anatase (titanium dioxide), Fe-for-Ti substitution, M_tot = 4 μ_B at q = +2, M_tot = 3 μ_B at q = +1 by HISS (remark: the same atoms are lower as another defect; the spin is unsure; the host itself traps this carrier about as well; this method missed its lab check) -> double donor level (+1/+2) above E_v 1.26 eV, double donor level (+1/+2) below E_c 3.21 eV
an extra Rh atom in amorphous GeSe2, mean over cells' lowest sites by DD-PBE0 on r2SCAN geometries (remark: not checked against measurements; a learned potential made the glass; the guest binds to a flaw of the glass in some cells; a charge between them is left out, as it didn't stay on the guest; inside a band) -> transition level (+1/+3) above E_v -0.42 eV
HfZrO4 (HZO) [Pc], F-for-O substitution, at an O site coordinated by 1 Hf and 2 Zr (mean distance 2.11 Å), magnetic moment 1 μB in charge state 0 and 0 μB in charge state -1 by r²SCAN (remark: one charge would lose its carrier to a band; this method missed its lab check) -> acceptor level (-1/0) above E_v 4.52 eV, acceptor level (-1/0) below E_c -0.05 eV
interstitial Sb atom in organosilicate glass (SiCOH) with one methyl per three Si atoms, averaged over the lowest-energy site in each cell by r²SCAN (remark: not checked against measurements; the glass is a bond-switching model) -> double donor level (+1/+2) above E_v 0.56 eV, donor level (0/+1) above E_v 2.42 eV, acceptor level (-1/0) above E_v 4.87 eV
magnesium aluminate spinel [Fd-3m], interstitial Co by DD-RSH-CAM (remark: a lower state may be missing; less sure for a partly filled d or f shell; a charge may not be stable; the host's gap may be too wide; this method missed its lab check) -> donor level (0/+1) above E_v 8.72 eV, donor level (0/+1) below E_c 0.52 eV, acceptor level (-1/0) above E_v 8.92 eV, acceptor level (-1/0) below E_c 0.32 eV
Au interstitial in a-HfSiO4, averaged over the lowest-energy site in each cell by r2SCAN+rVV10 on r2SCAN geometries (remark: not checked against measurements; a learned potential made the glass) -> triple donor level (+2/+3) above E_v 0.25 eV, double donor level (+1/+2) above E_v 0.39 eV, transition level (-1/+1) above E_v 2.60 eV
BN [F-43m], Be on B's site next to a vacancy of B, in its lowest form at each charge by r²SCAN (remark: the pair may not be bound; not checked against measurements) -> double acceptor level (-2/-1) above E_v 2.18 eV, dε(-1/-2)/dP, referenced to the VBM 4 meV/GPa, pressure coefficient of E_C − ε(-1/-2) -1 meV/GPa
monoclinic HfO2 [P21/c], In on Hf's site next to Ta on Hf's site, in its lowest form at each charge by HSEsol (remark: not checked against measurements) -> donor level (0/+1) above E_v 0.30 eV, dε(+1/0)/dP, referenced to the VBM 0 meV/GPa, pressure coefficient of E_C − ε(+1/0) 12 meV/GPa
GaAs (gallium arsenide), B-As pair (B_Ga–As_Ga), lowest-energy configuration for each charge state by r²SCAN -> double donor level (+1/+2) above E_v 0.10 eV, dε(+2/+1)/dP, referenced to the VBM 4 meV/GPa, pressure coefficient of E_C − ε(+2/+1) 106 meV/GPa
Si2CN4 [Aea2], Ta on C's site by DD-RSH-CAM (remark: spin-orbit coupling matters here, and is left out; less sure for a partly filled d or f shell; this method missed its lab check) -> double donor level (+1/+2) above E_v 1.43 eV, double donor level (+1/+2) below E_c 6.03 eV, transition level (-1/+1) above E_v 4.21 eV, transition level (-1/+1) below E_c 3.24 eV
Si (silicon), Te-S pair (Te_Si–S_Si), M_tot = 0 μ_B at q = +2, M_tot = 1 μ_B at q = +1 by HSE06 -> double donor level (+1/+2) above E_v 0.80 eV, double donor level (+1/+2) below E_c 0.33 eV
corundum (alumina), La-F pair (La_Al–F_O), lowest-energy configuration for each charge state by r²SCAN (remark: its two charges lie on unlike sites or axes; not checked against measurements) -> transition level (-1/+1) above E_v 6.17 eV, dε(+1/-1)/dP, referenced to the VBM 8 meV/GPa, pressure coefficient of E_C − ε(+1/-1) 42 meV/GPa
c-boron arsenide, Ni-for-B substitution, lowest-energy configuration for each charge state by r²SCAN (remark: one charge would lose its carrier to a band; not checked against measurements) -> double acceptor level (-2/-1) above E_v 1.38 eV, dε(-1/-2)/dP, referenced to the VBM -3 meV/GPa, pressure coefficient of E_C − ε(-1/-2) -4 meV/GPa
tetragonal MgZnSe2 [P-4m2], As-for-Se substitution, alloy with ordered site occupancies by r2SCAN+rVV10 with HSE06 band edges (remark: the host's gap may be too narrow; this method missed its lab check) -> acceptor level (-1/0) above E_v 1.23 eV, acceptor level (-1/0) below E_c 1.71 eV
luzonite Ga3AlAs4 [P-43m], interstitial Si, alloy with ordered site occupancies by DD-RSH-CAM (remark: a charge may not be stable; a lower state may be missing; this method missed its lab check) -> transition level (-2/0) above E_v 1.67 eV, transition level (-2/0) below E_c 0.22 eV
stibnite antimony trisulfide [Pnma], Sn-for-S substitution, Wyckoff 4c, CN = 3 (Sb), d_avg = 2.75 Å by HSE06 (remark: a charge may not be stable; an unsure finite-size correction) -> transition level (+4/+6) above E_v 0.17 eV, transition level (+4/+6) below E_c 1.67 eV
4H-silicon carbide, Al-for-C substitution, C_k site, net magnetic moment 0 μB when the charge is +5 and 1 μB when it is +4 by HSE06 (remark: it has rearranged away from the named sites; an unsure charge correction) -> transition level (+4/+5) above E_v 0.04 eV, transition level (+4/+5) below E_c 3.10 eV
orthorhombic germanium selenide, C-for-Se substitution by DD-RSH-CAM (remark: may be too deep; a less sure level) -> acceptor level (-1/0) above E_v 0.18 eV
Ga3AlP4 [P-43m], interstitial N, an ordered alloy by DD-RSH-CAM (remark: a lower state may be missing; a charge may not be stable; this method missed its lab check) -> double donor level (+1/+2) above E_v 0.21 eV, double donor level (+1/+2) below E_c 2.17 eV, donor level (0/+1) above E_v 0.41 eV, donor level (0/+1) below E_c 1.97 eV
tetragonal perovskite lead titanate, interstitial N by DD-RSH-CAM (remark: a lower state may be missing; a charge may not be stable; an unsure finite-size correction; this method missed its lab check) -> transition level (+3/+5) above E_v 0.25 eV, transition level (+3/+5) below E_c 3.61 eV
MgO [Fm-3m], N on O's site next to Sc on Mg's site, in its lowest form at each charge by DD-r2SCAN (remark: not checked against measurements) -> donor level (0/+1) above E_v 2.72 eV, dε(+1/0)/dP, referenced to the VBM -4 meV/GPa, pressure coefficient of E_C − ε(+1/0) 68 meV/GPa
Mg3CdTe4 [P-43m], Rh on Mg's site, an ordered alloy by HSE06 (remark: spin-orbit coupling matters here, and is left out; less sure for a partly filled d or f shell; the host's gap may be too narrow) -> donor level (0/+1) above E_v 0.38 eV, donor level (0/+1) below E_c 2.37 eV, acceptor level (-1/0) above E_v 1.75 eV, acceptor level (-1/0) below E_c 1.00 eV
monoclinic gallium oxide, Cd-for-Ga substitution, Ga site, CN = 6 (O), d_avg = 2.00 Å, M = 1 μB (q = 0), 0 μB (q = -1) by DD-r2SCAN -> acceptor level (-1/0) above E_v 1.61 eV, acceptor level (-1/0) below E_c 3.94 eV
baddeleyite (zirconia), As-for-O substitution, O site, CN = 4 (Zr), d_avg = 2.21 Å, M = 1 μB (q = +4), 0 μB (q = +3) by r²SCAN (remark: it has rearranged away from the named sites; one charge is never the lowest (negative U); this method missed its lab check) -> transition level (+3/+4) above E_v 0.96 eV, transition level (+3/+4) below E_c 3.19 eV
O_ad on free-standing ML SnO by HSE06 (remark: the adatom has sunk in, nearly as a split interstitial; such values missed their lab check) -> transition level (0/+2) above E_v 0.62 eV, transition level (0/+2) below E_c 3.37 eV, position of the +2/0 defect transition level relative to E_vac -5.48 eV
an extra Ag atom in amorphous SiO2 with one OH group to six Si, mean over cells' lowest sites by r2SCAN+rVV10 on r2SCAN geometries (remark: not checked against measurements; the glass is a bond-switching model) -> transition level (-1/+1) above E_v 4.24 eV
tetragonal InAlP2 [P-4m2], interstitial Mo by r2SCAN with HSE06 band edges (remark: a lower state may be missing; less sure for a partly filled d or f shell) -> double donor level (+1/+2) above E_v 0.66 eV, double donor level (+1/+2) below E_c 1.60 eV, donor level (0/+1) above E_v 1.16 eV, donor level (0/+1) below E_c 1.11 eV
wurtzite AlN [P63mc], Zn on Al's site next to a vacancy of N, net spin 0 μB at charge 0 and 1 μB at charge -1 by r²SCAN (remark: this method missed its lab check) -> acceptor level (-1/0) above E_v 4.23 eV, acceptor level (-1/0) below E_c 0.67 eV
cubic InAl3As4 [P-43m], Pt-for-In substitution, alloy with ordered site occupancies by DD-RSH-CAM (remark: spin-orbit coupling matters here, and is left out; less sure for a partly filled d or f shell; a charge may not be stable) -> double donor level (+1/+2) above E_v 0.00 eV, double donor level (+1/+2) below E_c 2.26 eV, triple acceptor level (-3/-2) above E_v 2.20 eV, triple acceptor level (-3/-2) below E_c 0.06 eV
A-lanthanum oxide, H-Hf pair (H_i–Hf_La), lowest-energy configuration for each charge state by HSE06 (remark: not checked against measurements) -> transition level (0/+2) above E_v 3.35 eV, dε(+2/0)/dP, referenced to the VBM -4 meV/GPa, pressure coefficient of E_C − ε(+2/0) 9 meV/GPa
cubic MgZn3Se4 [P-43m], Re-for-Mg substitution, alloy with ordered site occupancies by HSE06 (remark: spin-orbit coupling matters here, and is left out; less sure for a partly filled d or f shell; a charge may not be stable; the host's gap may be too narrow) -> triple donor level (+2/+3) above E_v 0.14 eV, triple donor level (+2/+3) below E_c 2.49 eV
zinc-blende ZnS [F-43m], interstitial Ag by r2SCAN with HSE06 band edges (remark: a lower state may be missing; less sure for a partly filled d or f shell; the host's gap may be too narrow) -> transition level (-1/+1) above E_v 3.12 eV, transition level (-1/+1) below E_c 0.26 eV